Calculated properties

VASP (PBEsol with hybrid band edges) predicts that CuAlS2, doped with 10^18.6 cm⁻³ Be, grown at 450 °C with anion share 0.8 and copper share 0.5 has a base-10 logarithm of the hole concentration per cm³ of 10.70, a log10 of the compensating charge concentration in cm⁻³ of 18.31 and a supersaturation Δμ of 0.00672 eV.

r²SCAN+rVV10 predicts that Cu₂BaTe₂ (space group I4/mmm) has a formation energy from the elements of -0.8 eV per atom.

r²SCAN+rVV10 gives Li6Mg6Ge4Se13 (space group I-43m) a cell volume per atom of 25 A^3/atom.

Our DFT code (PBEsol) predicts that Si: the Si(001) surface with 1 N, 2 O and 2 H added, structure 31ceb5 has an energy difference ΔE with respect to the starting configuration of -4.40 eV.

GGA-PBEsol predicts that a 20 µm thick 2H-SiC layer with a doping concentration of 4 × 10¹⁵ cm⁻³ has a formation energy relative to the binaries of 0.6 meV/atom.

HSE predicts that yttrium oxysulfate (Y₂O₂(SO₄)) (space group C2/c) has a computed electronic band gap of 7.0 eV.

r²SCAN+rVV10 gives Al₂Pt₂BaLi (space group P3̄m1) a net magnetic moment μ of 0.0 μB per atom.

r²SCAN gives PtTa₂ (space group P4/nmm) a net magnetic moment μ of 0.0 μB per atom.